DFT results

Q: What does DFT (r2SCAN) give for Ca2(Se2O5)(SeO3) (space group No. 2)?
A: The high-frequency dielectric constant is 3.20, the ionic part of the relative permittivity is 5.14, the refractive index n is 1.79, the Δn is 0.188, the sub-bandgap reflectance is 0.080 and the electronic contribution to the polarizability is 19.8 Å³ per formula unit.